formula  symmetry  case  method  remark  γ_surf [J m-2]
PdAuIn  R-3m  (11-20) surface, 6.6 Å film  SevenNet-0 (machine-learned potential)  -  0.71
Ni₆SbTe₂ (100)  I4mm  7.5 Å film  r²SCAN  -  1.05
YbAuSb (10-10)  P6₃mc  12.1 Å film  SCAN+rVV10  doubtful: it includes the strain energy of another functional's geometry  1.22
SrYAuSe₃ (010)  P2₁/m  10.2 Å film  HSE  -  0.58
ZnO  Pnma  (100) surface, 19.8 Å film  MACE-MPA-0 (machine-learned potential)  -  0.65
SrMg₂As₂ (10-11)  P-3m1  10.1 Å film  GGA-PBEsol  -  0.56
IrRh₂ (001)  I4₁/amd  22.8 Å film  TM  doubtful: it includes the strain energy of another functional's geometry  3.41
FrYO₂ (11-20)  P6₃/mmc  8.9 Å film  r²SCAN+D3(BJ)  -  0.80